According to PBEsol+SOC, Rh2Ni (I4/mmm) (using the IrRh2 cell parameters) has an average DOS within approximately ±0.2 eV of the Fermi level of 1.991 states/eV per atom, a largest on-site spin moment of 0.467 Bohr magnetons and a largest orbital moment magnitude on any atom of 0.057 Bohr magnetons.

At the r²SCAN level, Hf2C (R-3m) shows an average DOS within approximately ±0.2 eV of the Fermi level of 0.582 states/eV per atom, an average vF of 3.929 10⁵ m/s, a Voigt–Reuss–Hill shear modulus of 55.51 GPa, a Young's modulus (Voigt–Reuss–Hill average) of 147.2 GPa, a C11 of 300.5 GPa and a C12 of 72.48 GPa.